According to DFT-HSE06, ZnCa2SrSe4 in #63 has an optical dielectric constant of 5.23, a refractive index (RI) of 2.29, a Δn of 0.035, a sub-gap reflectivity R of 0.153 and an αe of 28.9 Å³ per formula unit.
According to r2SCAN+rVV10 and r2SCAN, chalcopyrite InLiTe2 has an electron Fröhlich parameter αe of 0.570, a conduction-band polaron binding energy of 13 meV, an electron polaron effective mass of 0.27 m_e, a valence-band Fröhlich constant of 0.813, a hole-polaron binding energy Eb of 19 meV and a polaron-renormalised hole mass of 0.55 m_e.